Task: estimate the RPBE result for a dangling bond of N3≡Ga• type near the Si3N4 interface with both polar faces of Al0.25Ga0.75N (0.6 Å into the Al0.25Ga0.75N from interface 1, the metal face, (0001), of Al0.25Ga0.75N against Si3N4, total charge 0, reaction: Ga-H → bare Ga + H on a nearby anion) (remark: one path at one site in one model; a route with other bond changes is lower; the products have a lower arrangement; not checked against measurements).
Answer: reverse reaction barrier 1.00 eV

Task: estimate the PBEsol on r²SCAN+rVV10 geometries result for the perovskite phase of KTaO3 (R-3m phase, (111) film, biaxial strain of -2%, a ≤ b ≤ c in pseudocubic notation) (remark: not checked against measurements).
Answer: mean Born dynamical charge of oxygen in the a direction -3.29 e, bb component of the Born effective charge tensor averaged over O sites -3.29 e and ⟨Z*cc⟩ of O -3.29 e

Task: estimate the B3LYP-D4/C-PCM result for neutral hydrolysis of the Si-O bond of Si(CH2OH)(OH)2-OSiH3 in water (cluster model of a low-k film or silane monolayer) (pure water, 3 explicit water molecules added, via the associative pathway) (remark: this method missed its lab check).
Answer: ΔG at 25 °C from the lower to the upper of the two points defining the ωB97M-V barrier 85.2 kJ/mol

Task: estimate the HSE06 on r²SCAN geometries result for cubic BN (F-43m) with Ge on 3.12% of the B sites (2.7×10²¹ cm⁻³) (periodic array of neutral dopants, at the undoped r2SCAN lattice, no spin-orbit coupling) (remark: not checked against measurements).
Answer: EF − EC (undoped host with the same number of electrons in jellium) 0.790 eV

Q: What does PBEsol on HSE06 geometries give for the calcium-boron pair (CaAl–BAl) in wurtzite AlN (charge +1, spin 1, about C1 symmetry, nucleus: Al with 4 N at 1.86 to 1.91 Å, 4.52 Å from the atom with the most spin)?
A: The ²⁷Al quadrupolar coupling constant is 5.27 MHz and the spin density integrated over the atom's Voronoi cell is -0.001 electrons.

Task: estimate the PBEsol ΔSCF on r²SCAN geometries result for Al on La's site next to Hf on La's site in hexagonal La2O3 (P-3m1) (charge -1, atom: Al with 4 O at 1.77 to 1.84 Å, 1 Hf at 3.14 Å and 2 La at 3.23 Å, part of the defect) (remark: such values missed their lab check, which had only other elements).
Answer: Al 2p core-level shift with respect to Al_La in the 0 charge state -0.22 eV

Task: estimate the RPBE//rev-vdW-DF2 result for the reaction CH3I* → CH3* + I* on Si-terminated Mo5Si3(110) (remark: not checked against measurements).
Answer: reaction energy E_rxn, non-interacting separate adsorbates -1.46 eV

Q: What does r²SCAN give for Ti_Al at the Σ5 (210)[001] STGB of CsCl-type NiAl (on the most open Al site of the GB, 1 solute/0.73 nm²) (remark: not checked against measurements)?
A: The impurity segregation energy with respect to a substitutional lattice site in bulk NiAl (negative if bound) is -0.28 eV.

Q: What does rev-vdW-DF2 give for an ordered monolayer of the phosphonic acid C10H6F17O3P (R-PO(OH)2 → RPO3H* + ½ H2, R = 1H,1H,2H,2H-perfluorodecyl) on bare (111)-oriented rhodium surface (2.3 molecules per square nanometre, with 1 in the computational cell) (remark: this kind of calculation missed its lab check; such tilts were far too large)?
A: The off-normal tilt of the molecular chains is 50 degrees.

Q: What does ωB97M-V/SMD//B3LYP-D4 give for the third transition state in the aqueous cleavage of the Mo-O bond of MoO2(OH)-OMoO2OH (a cluster model of MoO3) by H3PO4 (2 further explicit waters, etchant at 1 mol/L, a path on which the metal first binds the new group; at this point: Mo-O breaks)?
A: The IAO net charge q(Mo) of the central atom is 1.97 e and the leaving O atom charge (IAO) is -0.79 e.

Q: What does r²SCAN give for chlorine trapped by the carbon vacancy in TiC (#225) (Cl with 6 Ti and 12 C neighbors)?
A: The minimum Cl-Ti distance is 2.36 Å, the minimum Cl-C distance is 3.07 Å and the distance from Cl to the nearest ideal C lattice site (vacant) is 0.00 Å.

Q: What does HSE give for the tellurium-carbon pair (TeSi–CSi) in diamond cubic Si (#227) (ground-state configuration in each charge state)?
A: The change in defect formation energy at -1.5% volumetric strain under hydrostatic deformation, charge state 0 is -73 meV, the change in defect formation energy at +1.5% volumetric strain under hydrostatic deformation, charge state 0 is 66 meV, the formation energy relative to the unstrained crystal at -2% biaxial strain in the (001) plane, most stable orientation, defect charge 0 is -155 meV, the formation energy relative to the unstrained crystal at +2% biaxial strain in the (001) plane, most stable orientation, defect charge 0 is 82 meV, the E_form(ε = -1%) − E_form(ε = 0), uniaxial σ ∥ [110], q = 0, lowest-energy orientation is -99 meV and the E_form(ε = +1%) − E_form(ε = 0), uniaxial σ ∥ [110], q = 0, lowest-energy orientation is -48 meV.